DFT results

When Sc4Sb3AsSe8Te4 (No. 160) is calculated with GGA-PBE (remark: doubtful: it includes the strain energy of another functional's geometry), the formation energy referenced to the R3m phases of ScSbSe2Te and ScAsSe2Te is -0.299 meV atom⁻¹.